orthorhombic Ni₂Zr (space group Cmcm, #63)
functional: r2SCAN
calculated band gap: 0.00 eV

beta-AlAu₂
functional: r2SCAN
resistivity times mean free path along worst axis: 19.9 ×10⁻¹⁶ Ω m²

KNbPSe5 (space group C2/m)
functional: r2SCAN+rVV10
energy above hull: 18 meV/atom
cohesive energy: 3.85 eV/atom
density: 4.17 g/cm³

monoclinic UMg₂Tl₃Te₆ (space group C2/m, #12)
functional: r2SCAN+rVV10
elastic constant (C46): 8.7 GPa